Relaxed structures from a DFT study of these cases:
- an O vacancy with added 2 F near the interface of amorphous HfO2 on amorphous SiO2
- an O vacancy near the interface of amorphous HfO2 on amorphous SiO2

They can include metastable forms and reference structures, such as a clean host or a free molecule. Learned potentials proposed many of the starting structures, and made any amorphous part.

A periodic cell (F2Hf40O149Si35, charge +2), relaxed in r2SCAN:
226
Lattice="11 0 0 0 11 0 0 0 24.3671" pbc="T T T"
O 7.034 3.642 0.111
Hf 8.013 7.353 0.094
Si 8.002 2.315 0.15
Hf 3.269 10.681 0.254
O 0.768 8.586 0.506
O 1.169 3.25 0.644
O 7.05 1.178 0.885
Hf 4.307 7.521 0.959
O 9.319 2.76 1.05
Hf 10.549 4.607 1.09
O 8.707 5.707 1.288
O 6.219 8.01 1.274
Hf 10.779 10.19 1.281
O 1.551 0.171 1.353
O 9.022 8.619 1.461
Hf 7.282 10.057 1.505
O 3.927 0.815 1.902
O 3.451 9.223 1.883
O 9.079 0.1 2
Hf 2.178 2.035 2.113
O 0.537 5.822 2.405
O 4.057 3.279 2.512
O 3.329 6.633 2.535
Hf 5.617 1.893 2.633
O 7.361 2.892 2.901
Hf 7.779 4.866 2.909
O 5.86 10.798 2.916
O 0.226 1.561 3.019
O 0.201 9.024 3.02
Hf 9.268 1.855 3.087
O 9.723 4.104 3.201
O 5.844 5.399 3.409
Hf 1.603 7.558 3.353
O 7.627 9.224 3.387
Hf 9.341 8.245 3.524
Hf 3.711 10.399 3.505
O 1.615 3.511 3.686
Hf 3.862 4.957 3.66
O 2.553 0.964 3.972
O 8.213 6.575 3.995
Hf 0.24 4.958 4.343
O 8.262 0.604 4.43
O 2.777 8.71 4.48
O 5.4 1.713 4.604
O 10.866 7.06 4.587
O 2.1 5.888 4.747
Hf 6.715 10.182 4.885
Hf 1.122 1.905 5.031
O 9.997 2.392 5.214
O 7.457 4.362 5.245
O 4.732 10.182 5.179
Hf 6.581 6.274 5.327
O 3.815 3.895 5.395
O 6.223 8.232 5.394
O 9.289 8.934 5.518
O 0.3 0.105 5.602
O 4.534 6.284 5.56
O 10.073 5.237 6.042
Hf 4.233 8.367 6.132
Hf 9.262 0.381 6.164
O 1.137 3.764 6.228
Hf 4.496 2.203 6.294
Hf 8.828 3.652 6.43
Hf 9.878 7.253 6.492
O 2.486 1.623 6.623
Hf 2.854 5.27 6.696
O 7.429 10.62 6.777
O 7.888 6.588 6.931
O 2.967 9.707 7.026
Hf 1.05 10.053 7.12
O 8.416 1.856 7.215
O 0.555 8.11 7.247
O 4.973 0.576 7.448
O 0.405 3.278 7.435
O 5.956 2.888 7.605
O 3.248 7.066 7.567
O 5.131 8.799 7.91
O 10.172 10.656 7.891
O 3.398 3.78 8.02
O 1.218 5.645 7.962
Hf 6.808 0.949 8.289
O 8.871 4.265 8.389
O 5.583 5.728 8.414
Hf 1.974 2.11 8.596
O 1.832 0.085 8.676
Hf 3.912 10.468 8.809
Hf 7.621 6.023 8.905
O 9.696 6.648 8.916
Hf 1.729 7.431 9.009
Hf 10.75 4.83 9.086
Hf 5.126 3.849 9.26
Hf 4.825 7.478 9.358
O 3.67 1.635 9.511
O 3.147 8.748 9.585
O 6.078 10.512 9.591
O 8.526 1.102 9.698
O 0.423 8.977 9.738
O 6.905 7.632 9.775
O 0.379 1.674 9.856
Hf 10.258 10.873 9.854
O 6.084 2.197 10.142
F 1.514 3.785 10.147
O 3.277 6.274 10.107
O 6.949 4.563 10.168
O 0.717 6.197 10.447
Hf 8.057 2.902 10.594
O 9.007 9.361 10.584
O 9.95 3.76 10.764
Hf 10.236 7.694 10.837
Hf 7.017 9.426 10.982
O 3.984 3.838 11.086
O 5.059 8.442 11.268
O 3.9 10.761 11.314
Hf 4.252 1.779 11.515
Hf 2.562 5.216 11.613
F 10.335 0.636 11.815
Hf 0.254 2.538 11.774
O 8.8 6.616 11.767
Si 4.144 9.426 12.206
O 7.292 10.917 12.202
O 2.288 1.884 12.267
O 8.001 2.431 12.454
O 0.258 7.88 12.469
O 0.947 4.298 12.806
O 7.172 8.203 12.946
O 2.843 8.8 12.927
O 5.53 1.722 12.971
Si 7.079 1.239 13.096
O 3.419 6.023 13.148
Si 8.271 7 13.236
O 5.166 9.784 13.444
O 0.28 2.045 13.73
Si 1.765 1.442 13.816
O 1.708 10.865 13.918
Si 10.985 7.548 14.024
O 7.606 5.795 14.066
O 9.578 4.155 14.217
O 9.379 7.692 14.199
Si 6.146 8.721 14.165
Si 0.18 4.493 14.326
Si 2.163 9.382 14.302
O 0.426 6.081 14.479
Si 4.301 6.117 14.503
O 5.342 7.377 14.522
O 7.504 0.96 14.621
O 5.015 4.664 14.654
O 2.818 2.068 14.836
O 0.876 8.593 14.851
Si 8.345 4.77 15.101
O 7.102 9.422 15.262
O 3.249 9.391 15.48
O 7.19 3.814 15.741
O 0.69 3.882 15.729
Si 7.766 10.854 15.755
O 3.443 6.33 15.867
Si 5.578 3.91 15.989
O 4.943 2.434 16.235
O 9.337 10.882 16.18
O 9.071 5.529 16.328
Si 3.394 1.984 16.361
O 0.362 1.452 16.805
O 3.082 0.533 16.973
Si 3.395 9.956 16.982
O 7.047 0.249 17.136
Si 0.903 2.983 17.06
O 2.511 2.989 17.273
O 5.05 4.789 17.266
Si 4.164 6.16 17.319
Si 10.075 0.654 17.413
O 4.919 9.869 17.387
O 5.245 7.326 17.604
Si 8.924 5.744 17.921
O 2.521 9.06 17.993
O 9.199 1.808 18.177
O 7.609 6.559 18.233
Si 6.205 10.355 18.163
O 0.174 3.502 18.416
O 3.04 6.41 18.458
O 10.201 6.568 18.454
O 10.429 10.584 18.584
O 8.72 4.339 18.679
Si 6.424 7.486 18.695
O 6.956 9.011 18.663
Si 9.699 3.114 19.004
Si 2.615 7.864 19.088
O 5.905 0.251 19.462
O 1.176 7.703 19.737
Si 10.648 7.255 19.84
Si 9.879 10.208 20.067
O 5.926 7.036 20.176
O 9.805 8.599 20.197
O 3.66 8.324 20.257
O 8.411 10.818 20.347
Si 6.979 0.505 20.632
O 9.638 2.881 20.626
O 7.152 2.094 20.788
O 10.453 6.166 21.042
Si 4.724 7.495 21.16
O 10.894 10.858 21.167
Si 8.331 2.845 21.591
O 3.92 6.235 21.788
O 7.786 4.306 22.028
O 6.349 10.918 21.992
O 5.402 8.448 22.31
Si 0.403 0.275 22.627
Si 10.666 6.543 22.602
O 1.041 7.462 22.551
O 0.945 1.822 22.663
O 5.177 4.156 22.725
O 2.568 4.053 22.838
Si 3.855 5.078 22.932
O 8.544 2.03 23.006
Si 6.11 9.725 23.012
O 1.719 10.231 22.978
O 9.425 7.4 23.139
Si 6.666 4.586 23.173
Si 1.601 8.599 23.509
Si 1.923 2.761 23.573
O 6.722 6.12 23.605
O 10.822 5.301 23.652
O 7.479 9.336 23.821
O 10.402 10.929 23.824
O 3.181 8.537 23.88
O 3.017 1.746 24.215
O 5.215 10.293 24.257
O 3.906 5.833 24.361

A periodic cell (F2Hf40O149Si35, charge +2), relaxed in r2SCAN:
226
Lattice="11 0 0 0 11 0 0 0 24.3671" pbc="T T T"
O 6.984 3.653 0.122
Hf 7.953 7.357 0.066
Si 7.947 2.318 0.161
Hf 3.212 10.685 0.257
O 0.677 8.586 0.486
O 1.105 3.249 0.661
O 6.968 1.188 0.887
O 9.271 2.748 1.04
Hf 4.24 7.524 0.973
Hf 10.497 4.637 1.098
O 8.644 5.741 1.257
O 6.156 8.031 1.26
Hf 10.713 10.182 1.292
O 1.481 0.16 1.367
O 8.947 8.626 1.459
Hf 7.234 10.058 1.5
O 3.838 0.813 1.921
O 3.413 9.231 1.871
O 9.017 0.122 1.989
Hf 2.098 2.023 2.132
O 0.528 5.774 2.423
O 4.016 3.26 2.483
O 3.243 6.645 2.547
Hf 5.568 1.878 2.579
O 7.295 2.898 2.878
Hf 7.686 4.88 2.879
O 5.763 10.777 2.871
O 0.139 8.973 3.03
O 0.172 1.511 3.076
Hf 9.225 1.881 3.099
O 9.643 4.164 3.105
O 5.749 5.406 3.375
Hf 1.501 7.477 3.42
O 7.593 9.305 3.414
Hf 9.259 8.233 3.517
Hf 3.595 10.38 3.514
Hf 3.787 4.937 3.605
O 1.597 3.48 3.701
O 8.064 6.629 3.922
O 2.479 0.953 3.994
Hf 0.131 4.818 4.402
O 8.302 0.65 4.478
O 2.714 8.7 4.517
O 5.479 1.646 4.586
O 10.727 6.953 4.566
O 2.016 5.837 4.777
Hf 6.575 10.307 4.825
Hf 1.069 1.872 5.09
O 10.083 2.745 5.076
O 7.445 4.429 5.174
O 4.58 10.291 5.237
Hf 6.511 6.349 5.298
O 6.075 8.323 5.325
O 3.876 3.902 5.354
O 4.461 6.363 5.524
O 9.263 8.928 5.51
O 0.265 0.146 5.861
Hf 9.207 0.006 6.213
O 1.182 3.748 6.243
O 10.043 5.2 6.183
Hf 4.144 8.473 6.168
Hf 4.576 2.211 6.257
Hf 8.739 3.602 6.402
Hf 9.896 7.228 6.525
O 2.562 1.637 6.635
Hf 2.908 5.286 6.628
O 7.263 10.572 6.73
O 7.837 6.643 6.881
O 8.537 1.727 7.076
O 0.645 8.061 7.094
O 0.417 3.263 7.425
O 2.858 9.864 7.363
O 4.992 0.675 7.537
O 6.133 2.944 7.463
Hf 0.885 10.039 7.474
O 3.337 7.07 7.574
O 1.329 5.607 7.921
O 5.155 8.821 7.927
O 3.543 3.755 7.951
O 9.874 10.347 7.994
Hf 6.901 0.994 8.217
O 5.663 5.757 8.321
O 8.834 4.133 8.441
Hf 2.085 2.215 8.498
O 9.749 6.638 8.706
O 0.94 0.608 8.875
Hf 7.715 6.1 8.863
Hf 1.824 7.385 8.934
Hf 10.781 4.863 9.011
Hf 4.174 10.418 8.968
Hf 5.247 3.927 9.165
Hf 4.861 7.434 9.357
O 3.546 1.424 9.531
O 0.582 8.928 9.477
O 8.558 1.2 9.599
O 6.214 10.531 9.565
O 6.923 7.64 9.723
O 3.235 8.723 9.666
F 1.459 3.676 9.949
O 6.162 2.261 9.992
Hf 10.229 10.953 10.02
O 3.325 6.213 10.12
O 6.984 4.663 10.166
O 0.754 6.214 10.332
Hf 8.193 3.043 10.354
O 9.016 9.258 10.366
O 9.961 4.005 10.765
O 4.052 3.829 10.892
Hf 7.143 9.386 10.932
Hf 10.547 7.896 10.962
O 10.696 1.47 11.196
O 5.18 8.413 11.241
O 4.085 10.755 11.287
Hf 4.357 1.822 11.465
Hf 2.555 5.105 11.573
O 8.993 6.718 11.595
F 10.919 9.835 11.74
O 7.594 10.945 12.083
Si 4.28 9.408 12.171
O 2.652 2.162 12.406
O 8.318 2.47 12.383
Hf 10.418 2.837 12.511
O 0.653 7.351 12.522
O 5.797 1.782 12.807
O 7.309 8.183 12.866
O 2.99 8.77 12.885
Si 7.305 1.242 12.976
O 0.918 4.358 13.083
O 3.495 5.905 13.074
Si 8.452 7.011 13.075
O 5.338 9.78 13.384
Si 1.992 1.569 13.775
O 2.218 10.991 13.817
O 0.419 1.866 13.876
O 7.821 5.762 13.886
Si 0.182 7.54 14.041
O 9.568 7.74 13.996
Si 6.285 8.68 14.096
Si 2.327 9.46 14.215
O 9.743 4.142 14.368
Si 4.399 6.075 14.413
O 5.463 7.329 14.402
O 7.706 0.945 14.513
Si 0.351 4.649 14.628
O 5.13 4.635 14.597
O 0.915 8.825 14.654
O 0.5 6.217 14.911
O 2.83 2.26 14.957
Si 8.399 4.83 15.091
O 7.254 9.389 15.178
O 3.328 9.279 15.455
O 7.276 3.827 15.683
Si 7.89 10.837 15.679
O 3.565 6.321 15.789
O 0.757 3.91 15.986
Si 5.656 3.89 15.95
O 5.049 2.413 16.233
O 9.439 10.881 16.171
O 8.985 5.707 16.299
Si 3.488 1.99 16.403
O 3.198 0.487 16.877
O 0.472 1.409 16.907
Si 3.474 9.908 16.931
O 7.094 0.219 17.021
Si 1.034 2.911 17.244
O 5.115 4.768 17.216
Si 4.264 6.163 17.257
O 4.996 9.786 17.336
Si 10.158 0.611 17.444
O 2.642 2.907 17.446
O 5.398 7.271 17.551
Si 8.973 5.748 17.923
O 2.566 9.071 17.964
Si 6.286 10.318 18.077
O 9.269 1.746 18.216
O 3.132 6.441 18.381
O 10.274 6.546 18.421
O 8.849 4.266 18.519
O 7.688 6.487 18.462
O 0.299 3.378 18.612
O 7.057 8.988 18.596
O 10.463 10.508 18.591
Si 6.491 7.476 18.724
Si 9.758 3.059 19.043
Si 2.652 7.865 19.047
O 5.962 0.226 19.358
O 1.219 7.656 19.692
Si 10.69 7.224 19.826
Si 9.89 10.168 20.075
O 5.911 7.092 20.188
O 3.652 8.332 20.246
O 9.843 8.559 20.204
O 8.418 10.777 20.335
Si 6.979 0.466 20.582
O 9.582 2.9 20.657
O 7.126 2.056 20.753
O 10.462 6.137 21.021
Si 4.692 7.499 21.171
O 10.875 10.854 21.176
Si 8.259 2.83 21.595
O 3.888 6.226 21.776
O 6.301 10.867 21.91
O 7.698 4.287 22.017
O 5.344 8.432 22.345
O 0.976 7.499 22.522
Si 0.355 0.283 22.645
Si 10.62 6.549 22.585
O 0.88 1.834 22.674
O 5.109 4.142 22.746
O 2.503 4.06 22.848
Si 3.794 5.08 22.936
O 8.456 2.015 23.009
Si 6.054 9.735 22.996
O 1.674 10.246 22.994
O 9.348 7.387 23.087
Si 6.599 4.582 23.179
Si 1.538 8.609 23.51
Si 1.86 2.769 23.59
O 6.656 6.12 23.593
O 10.79 5.331 23.652
O 7.421 9.361 23.814
O 10.347 10.93 23.833
O 3.114 8.533 23.889
O 2.95 1.747 24.224
O 5.146 10.346 24.204
O 3.842 5.84 24.362

A periodic cell (F2Hf40O149Si35, charge +1, net moment 1 μB), relaxed in r2SCAN:
226
Lattice="11 0 0 0 11 0 0 0 24.3671" pbc="T T T"
O 7.002 3.625 0.117
Hf 8.005 7.34 0.131
Si 7.986 2.313 0.181
Hf 3.247 10.701 0.244
O 0.747 8.591 0.509
O 1.161 3.245 0.627
O 7.028 1.174 0.905
Hf 4.298 7.557 0.92
O 9.306 2.753 1.065
Hf 10.542 4.615 1.106
O 1.519 0.199 1.326
O 8.697 5.709 1.319
O 6.212 8.028 1.268
Hf 10.756 10.199 1.288
O 9.005 8.629 1.474
Hf 7.272 10.051 1.526
O 3.899 0.829 1.893
O 3.42 9.242 1.863
O 9.069 0.111 2.007
Hf 2.171 2.049 2.113
O 0.567 5.831 2.347
O 4.09 3.289 2.457
O 3.342 6.671 2.477
Hf 5.614 1.898 2.629
O 7.359 2.899 2.909
O 5.806 10.781 2.901
Hf 7.79 4.877 2.99
O 0.189 9.053 3.024
O 0.219 1.553 3.055
Hf 9.252 1.857 3.127
O 9.747 4.109 3.203
Hf 1.6 7.569 3.317
O 5.851 5.412 3.409
O 7.599 9.245 3.406
Hf 3.674 10.411 3.507
O 1.661 3.549 3.572
Hf 3.87 4.982 3.588
Hf 9.331 8.28 3.569
O 2.527 0.977 3.971
O 8.177 6.629 4.02
Hf 0.266 4.968 4.339
O 8.253 0.596 4.437
O 10.833 7.029 4.533
O 2.764 8.738 4.475
O 5.42 1.693 4.597
O 2.128 5.956 4.65
Hf 6.641 10.236 4.873
Hf 1.069 1.856 5.061
O 9.999 2.39 5.213
O 7.527 4.406 5.23
O 4.643 10.265 5.228
O 3.898 3.914 5.312
Hf 6.548 6.325 5.359
O 6.128 8.284 5.384
O 4.5 6.348 5.509
O 9.306 8.955 5.53
O 0.312 0.108 5.821
O 1.295 3.842 5.825
O 10.127 5.195 6.103
Hf 9.243 0.265 6.201
Hf 4.151 8.458 6.164
Hf 4.503 2.219 6.295
Hf 8.847 3.624 6.46
Hf 9.902 7.219 6.519
O 2.477 1.673 6.645
Hf 2.884 5.256 6.582
O 7.332 10.611 6.744
O 7.879 6.626 6.913
O 0.658 8.011 7.074
O 8.396 1.814 7.152
O 2.842 9.842 7.29
Hf 0.865 9.998 7.44
O 4.944 0.628 7.503
O 6 2.936 7.508
O 3.312 7.048 7.526
O 3.476 3.76 7.923
O 1.312 5.526 7.896
O 5.119 8.839 7.915
O 0.132 3.065 7.983
O 9.895 10.475 7.959
Hf 6.814 0.991 8.242
O 5.672 5.771 8.297
Hf 1.911 2.241 8.5
O 8.743 4.189 8.467
O 9.762 6.626 8.718
O 1.075 0.445 8.924
Hf 7.719 6.103 8.902
Hf 1.795 7.322 8.89
Hf 4.046 10.448 8.95
Hf 10.768 4.755 9.067
Hf 5.174 3.96 9.176
Hf 4.845 7.452 9.334
O 0.535 8.857 9.419
O 3.517 1.476 9.516
O 8.496 1.184 9.63
O 3.183 8.697 9.628
O 6.109 10.543 9.591
O 6.894 7.666 9.718
O 6.122 2.285 9.995
Hf 10.218 10.965 9.976
F 1.505 3.705 10.12
O 3.361 6.17 10.064
O 6.92 4.686 10.199
O 8.99 9.277 10.332
Hf 8.119 3.047 10.353
O 0.795 6.189 10.35
O 9.883 4.015 10.816
O 4.029 3.833 10.939
Hf 10.521 7.885 10.907
Hf 7.108 9.401 10.904
O 10.708 1.488 11.143
O 5.135 8.414 11.237
O 3.977 10.738 11.277
Hf 4.287 1.814 11.435
Hf 2.518 5.127 11.529
O 8.951 6.73 11.577
F 10.918 9.83 11.678
O 7.566 10.92 12.102
Si 4.229 9.407 12.158
O 2.595 2.095 12.408
O 8.282 2.447 12.376
Hf 10.382 2.808 12.491
O 0.601 7.368 12.504
O 5.748 1.757 12.778
O 7.276 8.195 12.848
O 2.965 8.756 12.917
Si 7.255 1.232 12.961
O 0.871 4.323 13.086
O 3.43 5.922 13.076
Si 8.421 7.026 13.059
O 5.29 9.792 13.369
Si 1.937 1.536 13.779
O 0.36 1.816 13.872
O 7.793 5.781 13.884
O 2.191 10.967 13.903
Si 0.144 7.535 14.025
O 9.531 7.75 13.994
Si 6.24 8.686 14.063
Si 2.316 9.429 14.257
O 9.694 4.135 14.38
Si 4.355 6.086 14.389
O 5.423 7.333 14.365
O 7.65 0.957 14.508
Si 0.304 4.633 14.613
O 5.091 4.648 14.583
O 0.903 8.786 14.683
O 0.45 6.203 14.89
O 2.76 2.271 14.953
Si 8.363 4.844 15.088
O 7.187 9.391 15.171
O 3.318 9.25 15.509
O 7.238 3.839 15.674
Si 7.793 10.848 15.67
O 3.558 6.341 15.79
Si 5.618 3.9 15.93
O 0.709 3.906 15.983
O 5.004 2.426 16.203
O 9.326 10.874 16.215
O 8.93 5.723 16.312
Si 3.449 1.997 16.379
O 3.2 0.489 16.857
O 0.409 1.396 16.891
O 6.922 0.242 16.965
Si 3.415 9.908 16.977
Si 0.991 2.895 17.224
O 5.086 4.761 17.212
Si 4.31 6.198 17.23
O 2.596 2.887 17.441
O 5.527 7.241 17.439
Si 10.101 0.6 17.45
O 4.883 9.73 17.545
Si 8.978 5.739 17.933
O 2.449 9.113 18
Si 6.241 10.329 18.094
O 9.222 1.726 18.247
O 3.234 6.538 18.388
O 10.313 6.488 18.427
O 8.824 4.25 18.508
O 7.103 9.021 18.522
O 0.269 3.356 18.602
O 7.759 6.522 18.561
O 10.445 10.497 18.585
Si 6.536 7.51 18.674
Si 9.733 3.049 19.046
Si 2.649 7.908 19.072
O 5.998 0.229 19.396
O 1.245 7.578 19.724
Si 10.706 7.183 19.834
O 5.877 7.178 20.114
Si 9.909 10.145 20.077
O 9.876 8.535 20.191
O 3.621 8.404 20.286
O 8.439 10.742 20.377
Si 7.013 0.453 20.62
O 9.598 2.908 20.663
O 7.161 2.043 20.791
O 10.463 6.118 21.044
Si 4.693 7.54 21.15
O 10.908 10.842 21.158
Si 8.292 2.832 21.622
O 3.917 6.234 21.721
O 6.324 10.86 21.944
O 7.729 4.29 22.032
O 5.384 8.417 22.346
O 0.992 7.486 22.543
Si 0.383 0.279 22.63
Si 10.636 6.535 22.605
O 0.916 1.829 22.651
O 5.144 4.166 22.727
O 2.539 4.066 22.809
Si 3.824 5.099 22.897
O 8.514 2.02 23.03
Si 6.102 9.71 23.02
O 1.695 10.242 22.978
O 9.376 7.378 23.12
Si 6.63 4.581 23.198
Si 1.569 8.611 23.508
Si 1.907 2.767 23.556
O 6.702 6.111 23.637
O 10.803 5.303 23.655
O 7.471 9.338 23.826
O 10.371 10.922 23.812
O 3.152 8.555 23.853
O 3.015 1.748 24.164
O 5.19 10.298 24.236
O 3.866 5.878 24.307

A periodic cell (F2Hf40O149Si35), relaxed in r2SCAN:
226
Lattice="11 0 0 0 11 0 0 0 24.3671" pbc="T T T"
O 7.029 3.616 0.119
Hf 8.007 7.347 0.141
Si 8.03 2.317 0.198
Hf 3.24 10.725 0.293
O 0.797 8.576 0.513
O 1.135 3.263 0.558
O 7.086 1.162 0.919
Hf 4.306 7.567 0.944
O 9.34 2.765 1.078
Hf 10.581 4.652 1.123
O 8.696 5.718 1.304
O 6.224 8.049 1.263
Hf 10.784 10.179 1.258
O 1.488 0.244 1.375
O 9.019 8.645 1.468
Hf 7.324 10.059 1.553
O 3.919 0.844 1.905
O 3.425 9.27 1.876
O 9.164 0.144 2.039
Hf 2.238 2.176 2.103
O 0.516 5.971 2.305
O 4.245 3.272 2.4
O 3.349 6.701 2.486
Hf 5.682 1.875 2.649
O 7.42 2.892 2.926
O 5.817 10.754 2.892
Hf 7.794 4.893 2.984
O 0.192 9.079 3.027
O 0.319 1.825 3.139
Hf 9.298 1.893 3.152
O 1.916 3.904 3.165
O 9.781 4.143 3.211
Hf 1.596 7.593 3.303
O 5.867 5.42 3.376
O 7.629 9.249 3.415
Hf 3.798 4.934 3.53
Hf 3.651 10.463 3.53
Hf 9.356 8.274 3.586
O 2.583 1.111 4.001
O 8.188 6.63 4.016
Hf 0.345 4.971 4.318
O 8.252 0.592 4.426
O 10.838 7.026 4.547
O 2.738 8.791 4.474
O 5.467 1.652 4.619
O 2.13 6.025 4.66
Hf 6.634 10.233 4.875
Hf 1.071 1.869 5.136
O 7.506 4.401 5.221
O 4.632 10.26 5.23
O 9.948 2.331 5.26
O 3.925 3.9 5.281
Hf 6.506 6.31 5.315
O 6.107 8.278 5.357
O 4.485 6.338 5.509
O 9.31 8.94 5.539
O 1.296 3.81 5.698
O 0.302 0.113 5.844
O 10.115 5.18 6.088
Hf 4.12 8.425 6.139
Hf 9.224 0.312 6.204
Hf 4.485 2.206 6.283
Hf 8.829 3.638 6.447
Hf 2.812 5.192 6.534
Hf 9.878 7.184 6.511
O 2.475 1.648 6.696
O 7.324 10.615 6.742
O 7.849 6.6 6.899
O 0.636 7.979 7.079
O 8.35 1.833 7.176
O 2.812 9.816 7.279
Hf 0.834 9.966 7.444
O 4.923 0.611 7.502
O 5.96 2.923 7.517
O 3.27 7.009 7.499
O 3.445 3.744 7.922
O 1.279 5.479 7.91
O 5.086 8.819 7.896
O 9.879 10.495 7.964
O 0.079 2.982 8.134
Hf 6.782 0.981 8.246
O 5.644 5.758 8.303
Hf 1.883 2.222 8.533
O 8.719 4.185 8.469
O 9.736 6.615 8.731
O 1.096 0.389 8.946
Hf 7.696 6.088 8.881
Hf 1.774 7.286 8.867
Hf 4 10.432 8.928
Hf 10.751 4.72 9.079
Hf 5.137 3.954 9.17
Hf 4.826 7.439 9.319
O 0.516 8.831 9.41
O 3.511 1.46 9.53
O 8.469 1.164 9.647
O 3.162 8.669 9.622
O 6.075 10.52 9.589
O 6.875 7.652 9.713
O 6.099 2.276 10.002
Hf 10.201 10.958 9.968
O 3.356 6.144 10.055
F 1.499 3.696 10.175
O 6.896 4.676 10.196
Hf 8.097 3.043 10.338
O 8.974 9.264 10.324
O 0.787 6.174 10.363
O 9.849 4.012 10.842
Hf 10.505 7.867 10.89
Hf 7.088 9.385 10.886
O 4.014 3.818 10.954
O 10.708 1.475 11.144
O 5.117 8.394 11.245
O 3.952 10.719 11.286
Hf 4.278 1.796 11.432
Hf 2.505 5.122 11.52
O 8.943 6.722 11.596
F 10.9 9.817 11.668
O 7.543 10.894 12.107
Si 4.213 9.391 12.16
O 2.587 2.063 12.416
O 8.269 2.426 12.37
Hf 10.364 2.792 12.479
O 0.578 7.375 12.507
O 5.736 1.74 12.787
O 7.264 8.188 12.852
O 2.954 8.744 12.936
Si 7.243 1.215 12.952
O 0.857 4.311 13.083
O 3.413 5.916 13.084
Si 8.412 7.025 13.071
O 5.269 9.781 13.378
Si 1.92 1.521 13.783
O 0.346 1.813 13.879
O 7.782 5.781 13.9
O 2.164 10.953 13.935
Si 0.129 7.529 14.028
O 9.515 7.748 14.018
Si 6.227 8.678 14.06
Si 2.308 9.415 14.275
O 9.681 4.125 14.387
Si 4.342 6.08 14.388
O 5.413 7.324 14.369
O 7.647 0.947 14.502
Si 0.291 4.623 14.603
O 5.082 4.642 14.588
O 0.9 8.764 14.707
O 0.433 6.191 14.886
O 2.747 2.257 14.959
Si 8.355 4.837 15.093
O 7.172 9.382 15.173
O 3.314 9.244 15.53
O 7.23 3.83 15.679
Si 7.777 10.84 15.663
O 3.556 6.336 15.798
Si 5.612 3.896 15.931
O 0.705 3.905 15.978
O 4.994 2.423 16.208
O 9.307 10.869 16.22
O 8.922 5.708 16.324
Si 3.44 1.991 16.381
O 6.894 0.24 16.949
O 3.202 0.485 16.873
O 0.399 1.396 16.881
Si 3.408 9.904 16.995
Si 0.983 2.894 17.215
O 5.089 4.758 17.218
Si 4.323 6.201 17.228
Si 10.095 0.598 17.444
O 2.587 2.882 17.442
O 5.551 7.236 17.421
O 4.868 9.722 17.59
Si 8.977 5.729 17.943
O 2.437 9.113 18.018
Si 6.239 10.331 18.096
O 9.22 1.721 18.251
O 3.261 6.549 18.395
O 10.322 6.463 18.431
O 8.811 4.242 18.524
O 7.113 9.027 18.51
O 0.262 3.356 18.592
O 7.773 6.531 18.573
O 10.46 10.494 18.57
Si 6.544 7.516 18.667
Si 9.732 3.044 19.05
Si 2.657 7.906 19.086
O 6.026 0.241 19.395
O 1.255 7.545 19.724
Si 10.712 7.169 19.834
O 5.872 7.19 20.098
Si 9.933 10.139 20.065
O 9.888 8.529 20.165
O 3.618 8.409 20.305
O 8.469 10.745 20.369
Si 7.044 0.458 20.619
O 9.621 2.907 20.668
O 7.194 2.047 20.791
O 10.456 6.125 21.055
O 10.951 10.819 21.135
Si 4.706 7.551 21.159
Si 8.318 2.834 21.635
O 3.944 6.239 21.731
O 6.358 10.867 21.938
O 7.748 4.29 22.037
O 5.416 8.432 22.334
O 0.992 7.514 22.526
Si 0.414 0.267 22.611
O 0.955 1.813 22.605
Si 10.632 6.565 22.613
O 5.165 4.165 22.735
O 2.563 4.067 22.785
Si 3.845 5.1 22.908
O 8.547 2.023 23.038
Si 6.105 9.733 23.028
O 1.724 10.242 22.983
O 9.373 7.418 23.114
Si 6.651 4.578 23.21
Si 1.909 2.773 23.531
Si 1.607 8.609 23.505
O 6.717 6.112 23.633
O 10.805 5.34 23.659
O 7.467 9.365 23.845
O 10.388 10.906 23.777
O 3.183 8.543 23.855
O 3.012 1.776 24.186
O 5.158 10.344 24.192
O 3.884 5.878 24.318
